Compound, Space group, Case, Method, Remark, Result
wurtzite GaN, P63mc, Mn on Ga's site next to interstitial Ga, HSE, Mn_Ga–Ga_i(+1) has rearranged away from the named sites, "association energy (Mn(Ga)[-1] + Ga(i)[+2] -> (Mn(Ga)–Ga(i))[+1], > 0 is attractive) 2.99 eV"
monoclinic ZrO2, P21/c, Ga on Zr's site next to Y on Zr's site, HSE, the host may rearrange around Ga_Zr–Y_Zr(0), transition level (-2/0) above Ev 1.45 eV; transition level (-2/0) below Ec 3.76 eV
Ga2Ba6O, "P2_1/c, monoclinic", "(001) surface plane, half a plane of O termination above 2 Ba", r²SCAN, -, surface formation energy 0.43 J/m²
Ge2S3, "Pnma, orthorhombic", "Se at the S position (Se(S)), 4c site (0.27, 0.25, 0.71), most favorable growth conditions for this defect", r²SCAN+rVV10 with HSE06 band edges, -, ΔEf(q = 0) with the Fermi energy at the VBM 0.09 eV
Mg2Al2Se5, P-3m1, "Si on Al's site, in the growth that favours it most", r²SCAN+rVV10 with HSE06 band edges, -, ΔEf(q = +1) with the Fermi energy at the VBM 0.16 eV; ΔEf(q = -1) with the Fermi energy at the VBM 2.58 eV
AlSbO3, "P2_12_12_1, orthorhombic", -, r²SCAN+rVV10, -, monolayer ionization potential 6.55 eV; monolayer EA 1.41 eV; layer thickness d (between outermost atomic centres) 4.23 Å; repeat distance per layer in the bulk 5.58 Å; minimum interatomic separation between neighbouring layers 2.86 Å
AgBS2, R3c, -, r²SCAN, -, computed Eg^dir 2.36 eV
ordered CuAlSe1.5S0.5, "C2, monoclinic", "missing Se atom (v(Se)), Wyck. 2a, frac. coords. 0 0.73 0", r²SCAN with HSE06 band edges, -, "PL FWHM (300 K, hole capture, initial charge -1) 0.25 eV"
rutile ZnF2, -, "Zn self-interstitial (Zn(i)), at the defect's most favorable μ limit", r²SCAN with HSE06 band edges, -, defect formation energy with EF halfway between the VBM and CBM -0.45 eV
In2SiSeS2, "P-1, triclinic", -, r²SCAN+rVV10, -, heat of formation -0.54 eV per atom
In2CuAgTe2Se2, "C2, monoclinic", "(11-1) surface plane, Se termination above In, from the bulk band edges", r²SCAN+rVV10, -, ionization potential 5.24 eV
Na3BP2, "P2_1/c, monoclinic", "Gd at the Na position (Gd(Na)), Wyckoff position 4e (0.24, 0.07, 0.98), at the chemical potential limit most favorable to the defect", r²SCAN with HSE06 band edges, -, defect formation energy with EF halfway between the VBM and CBM 2.27 eV
ordered Mg0.75Hg0.25Te, "P-43m, cubic", Te self-interstitial (Te(i)), HSE, -, double donor level (+1/+2) above Ev 0.13 eV; double donor level (+1/+2) below Ec 1.86 eV; donor level (0/+1) above Ev 0.62 eV; donor level (0/+1) below Ec 1.37 eV
β-CuB4O7, -, "(010) surface plane, O termination above 2 B (out of B2O4), Cu, 4 O (out of B2O4) and 2 O", r²SCAN, -, site-projected magnetic moment of the outermost Cu atoms 0.69 μB
La2NBr2F, "Ibam, orthorhombic", missing F atom (v(F)), r²SCAN with HSE06 band edges, -, zero-phonon line energy E_ZPL for capture of a hole by the defect with charge 0 2.31 eV; reorganization energy for hole capture by the q = 0 defect 0.69 eV; average vibrational quantum for hole capture by a center of charge 0 35 meV; lower bound on the Huang–Rhys factor S for hole capture in charge state 0 19.5; classical nonradiative hole-trapping barrier (defect charge 0 before capture) 0.95 eV; emission peak energy for radiative hole capture in charge state 0 1.62 eV
InScTe3, "Cmc2_1, orthorhombic", Co at the Sc position (Co(Sc)), r²SCAN+rVV10 with HSE06 band edges, -, acceptor level (-1/0) above Ev 0.29 eV; acceptor level (-1/0) below Ec 0.87 eV; double acceptor level (-2/-1) above Ev 1.05 eV; double acceptor level (-2/-1) below Ec 0.10 eV
BaCa2(CO3)2F2, Cmcm, K on Ba's site, r²SCAN with HSE06 band edges, further charges may be stable, N_unpaired (q = 0) 1; N_unpaired (q = -1) 0.00
SrHf4As6O24, "R-3, rhombohedral", "(10-14) surface plane, O termination above Hf2O2, from the bulk band edges", r²SCAN, -, conduction band minimum below the vacuum level 2.62 eV
AlZn2CuS4, "I-42m, tetragonal", missing S atom (v(S)), HSE, -, transition level (0/+2) above Ev 0.93 eV; transition level (0/+2) below Ec 2.15 eV; acceptor level (-1/0) above Ev 2.45 eV; acceptor level (-1/0) below Ec 0.63 eV; double acceptor level (-2/-1) above Ev 2.96 eV; double acceptor level (-2/-1) below Ec 0.12 eV
VO12S3, "P-1, triclinic", "(010) surface plane, O termination above 4 O, from the bulk band edges", HSE, -, ionization potential 9.47 eV
AuYS2, "R-3m, rhombohedral", H in an interstitial position (H(i)), r²SCAN+rVV10 with HSE06 band edges, further charges may be stable, transition level (-1/+1) above Ev 1.24 eV; transition level (-1/+1) below Ec 1.52 eV
CrPb2F7, "P2_1/c, monoclinic", "(011) surface plane, F termination above F, F, Cr, F, Pb and F, from the bulk band edges", r²SCAN+U, -, conduction band minimum below the vacuum level 3.66 eV
V3GaO8, "Cm, monoclinic", "(010) surface plane, V3GaO8 termination above V3GaO8, from the bulk band edges", r²SCAN+U, -, ionization potential 5.68 eV
MoS2, P63/mmc, Mo vacancy, r²SCAN+rVV10 with HSE06 band edges, "The perfect crystal gains by a distortion that a defect or a carrier set off in another calculation, so it is probably unstable at 0 K, and these numbers are for the undistorted form", "ZPL position for electron capture by a center of charge 0 0.99 eV; relaxation energy E_rel (electron capture, initial charge 0) 0.12 eV; average phonon energy for electron capture in charge state 0 22 meV; classical energy barrier to non-radiative electron capture by the defect in charge state 0 1.57 eV; PL band maximum ħω_max for radiative capture of a CBM electron in charge state 0 0.87 eV; emission linewidth at 300 K for electron capture by the 0 charge state 0.19 eV"